Simulation summary

Task: estimate the HSE06 hybrid DFT result for HfV2WO10 [P4] (at 10 GPa).
Answer: computed band gap Eg 2.4 eV

Task: estimate the optPBE-vdW result for NaScS2 [#166] (+3% axial strain in the [11-20] direction).
Answer: E_strain 5.413 meV atom⁻¹ and uniaxial stress σ (positive in tension) 2.941 GPa